Computed values

Au1 Cu4 Zn4 in I4/mmm, indium on the zinc site, 1 of 12 replaced by hybrid DFT (HSE06) -> density of states within about 0.4 eV of the Fermi level 0.226 states/eV per atom
Ir1 O8 W3 in Immm by DFT (PBEsol) -> density of states within about 0.4 eV of the Fermi level 0.487 states/eV per atom